First-principles data

LiBaGaP2 (I-4m2), +2% uniaxial strain along [001], other dimensions held
functional: MACE-MPA-0 (machine-learned potential)
strain energy: 2.125 meV per atom
uniaxial stress σ (positive in tension): 1.565 GPa

orthorhombic O5RuW (Amm2), under biaxial strain of -0.75% in the (100) plane
functional: PET-OMat-S (machine-learned potential)
strain energy: 2.019 meV per atom
mean biaxial stress (tension positive): -3.413 GPa

orthorhombic AsGa3Sb2 (Imm2), -1.6% [100] uniaxial strain
functional: GGA-PBE
strain energy: 1.886 meV per atom
uniaxial stress σ (positive in tension): -1.374 GPa

Co2PtNiGe8 (C2/m), -0.8% biaxial strain in the (001) plane
functional: PET-OMat-S (machine-learned potential)
strain energy: 0.751 meV per atom
mean biaxial stress (tension positive): -0.941 GPa

hexagonal ordered Nb0.5Ta0.5N (P-6m2), under biaxial strain of -1.5% in the (0001) plane
functional: PET-OMAD-S (machine-learned potential)
strain energy: 9.261 meV per atom
mean biaxial stress (tension positive): -9.845 GPa

monoclinic CdHg2Te3 (C2), +1.5% [100] uniaxial strain
functional: GGA-PBE
strain energy: 0.537 meV per atom
uniaxial stress σ (positive in tension): 0.342 GPa

CoPtCu (P3m1), +3% biaxial strain in the (0001) plane
functional: EAM (force field)
strain energy: 19.90 meV per atom
mean biaxial stress (tension positive): 8.176 GPa

SnSi5C6 (P3m1), +4.5% uniaxial strain along [0001], other dimensions held
functional: GFN1-xTB (tight binding)
strain energy: 28.97 meV per atom
uniaxial stress σ (positive in tension): 17.07 GPa

orthorhombic ordered GaAs0.8Sb0.2 (Imm2), +1.5% (010) biaxial strain, out-of-plane dimension fixed
functional: GGA-PBEsol
remark: doubtful
strain energy: 4.663 meV per atom

trigonal ordered MoS1.5Te0.5 (P3m1), under biaxial strain of -3% in the (0001) plane
functional: PBE+D3(BJ)
strain energy: 28.86 meV per atom
mean biaxial stress (tension positive): -8.473 GPa

rhombohedral ordered OsGe0.25Si0.75 (R3), under biaxial strain of -3% in the (11-20) plane
functional: GGA-PBEsol
strain energy: 34.13 meV per atom
mean biaxial stress (tension positive): -13.66 GPa

moschelite (mercurous iodide) (I4/mmm), -0.75% [100] uniaxial strain
functional: BLYP+D3(BJ)
strain energy: 0.092 meV per atom
uniaxial stress σ (positive in tension): -0.137 GPa

perovskite cesium cadmium fluoride, +2.4% [001] uniaxial strain
functional: PBE+D3
strain energy: 2.396 meV per atom
uniaxial stress σ (positive in tension): 1.786 GPa

cubic CsI6RbSn (F-43m), under biaxial strain of +1.5% in the (111) plane
functional: PET-OMat-S (machine-learned potential)
strain energy: 0.891 meV per atom
mean biaxial stress (tension positive): 0.176 GPa

MgO (Fm-3m), +1.5% uniaxial strain along [110], other dimensions held
functional: CHGNet 0.3.0 (machine-learned potential)
strain energy: 1.637 meV per atom
uniaxial stress σ (positive in tension): 3.579 GPa

KLiH2O2 (Pm), -3% biaxial strain in the (100) plane, other dimensions held
functional: GGA-PBE
strain energy: 5.120 meV per atom
mean biaxial stress (tension positive): -1.759 GPa

trigonal S5SeSn3 (P3m1), under biaxial strain of -0.75% in the (0001) plane
functional: PET-MAD-S 1.6+D3(BJ) (machine-learned potential)
strain energy: 1.334 meV per atom
mean biaxial stress (tension positive): -1.230 GPa

orthorhombic Cu2FeSiTe4 (Fmm2), under biaxial strain of +1.6% in the (001) plane
functional: SevenNet-0 (machine-learned potential)
strain energy: 1.645 meV per atom
mean biaxial stress (tension positive): 0.648 GPa

hexagonal titanium nitride (P6_3/mmc), -1% [11-20] uniaxial strain
functional: MEAM (force field)
strain energy: 2.089 meV per atom
uniaxial stress σ (positive in tension): -7.000 GPa

Ba2LaTaO6 (R-3), +2% biaxial strain in the (0001) plane, other dimensions held
functional: GGA-PBEsol
strain energy: 11.63 meV per atom
mean biaxial stress (tension positive): 5.741 GPa

Na2TaNbO6 (P4/mmm), +2.25% shear strain between [001] and [100]
functional: GGA-PBEsol
strain energy: 1.510 meV per atom
shear stress: 1.751 GPa

rhombohedral ordered CdS0.5Se0.5 (R3m), -3% (0001) biaxial strain, out-of-plane dimension fixed
functional: GGA-PBEsol
strain energy: 21.76 meV per atom
mean biaxial stress (tension positive): -4.356 GPa

tetragonal BiSb5Tl6 (P-4m2), -2% [100] uniaxial strain
functional: SevenNet-0 (machine-learned potential)
strain energy: 1.026 meV per atom
uniaxial stress σ (positive in tension): -0.402 GPa

cubic perovskite potassium niobate, under biaxial strain of +2% in the (001) plane
functional: GGA-PBEsol
strain energy: 13.30 meV per atom
mean biaxial stress (tension positive): 8.287 GPa